Simulation summary

| formula | symmetry | method | remark | formation energy per atom [eV atom⁻¹] |
|---|---|---|---|---|
| PtTlF<sub>6</sub> | C2/m, no. 12 | LDA | doubtful: it includes the strain energy of another functional's geometry | -1.69 |
| La<sub>2</sub>AlSbTe<sub>6</sub> | Cm, no. 8 | LDA | - | -0.79 |
| CoCu<sub>4</sub>Sn | F-43m, no. 216 | MS1 | not the ground state; doubtful: the cell isn't fully relaxed | 0.18 |
| ZrAuAg2 | I4/mmm | PET-OMat-S (machine-learned potential) | - | -0.18 |
| YSO | Cmce | GGA-PBEsol | - | -2.73 |
| LaYNiCu | Amm2, no. 38 | GGA-PBEsol | - | -0.26 |
| Mg<sub>2</sub>SCl<sub>2</sub> | R-3m, no. 166 | rev-vdW-DF2 | - | -1.88 |
| TiMoCAs | P-6m2, no. 187 | PET-OMat-S (machine-learned potential) | - | -0.58 |
| Li<sub>3</sub>Ag<sub>2</sub>HgAt<sub>6</sub> | P31m, no. 157 | N12 | - | -0.63 |
| TiAuAl | P6<sub>3</sub>/mmc, no. 194 | PET-OMat-S (machine-learned potential) | - | -0.53 |
| Hf<sub>2</sub>Ta<sub>3</sub>VC<sub>6</sub> | P-3m1, no. 164 | LDA | doubtful: it includes the strain energy of another functional's geometry | -0.76 |
| CaMnSe<sub>2</sub>O<sub>8</sub> | C2/m, no. 12 | HSE | - | -1.43 |
| Y<sub>2</sub>SiAlC | P4/mmm, no. 123 | GGA-PBEsol | - | -0.46 |
| Cd2SeO | Cm | r²SCAN | - | -0.88 |
| Cd<sub>3</sub>HgSTe<sub>3</sub> | P3m1, no. 156 | r²SCAN | - | -0.50 |
| Hf<sub>3</sub>ZrGa<sub>2</sub>C<sub>2</sub> | P3m1, no. 156 | MS-B86bl | doubtful: it includes the strain energy of another functional's geometry | -0.81 |